Calculated properties

Task: estimate the HSE06 ΔSCF on r²SCAN geometries result for Ag on Cd's site next to interstitial H in zinc-blende CdTe (F-43m) (charge 0, atom: Te with 1 Ag at 2.72 Å and 3 Cd at 2.81 to 2.82 Å, 2.7 Å from the defect) (remark: such values missed their lab check, which had only other elements).
Answer: Te 3d XPS chemical shift relative to the defect-free host -0.17 eV

Task: estimate the PBEsol ΔSCF on r²SCAN geometries result for the V_As–Te_As center in CuAu-type GaInAs2 (In and Ga in alternate (001) planes (the real alloy is mostly random), charge +2, atom: Te with 2 Ga at 2.71 to 2.75 Å and 2 In at 2.83 to 2.93 Å, part of the defect) (remark: such values missed their lab check, which had only other elements; one k-point can split like atoms by about 0.3 eV).
Answer: Te 3d core-level binding energy shift relative to substitutional Te on the As site in charge state +1 0.01 eV